DFT results

- ScNiC2 (No. 129): PBE cell volume per atom 10.3 Å3/atom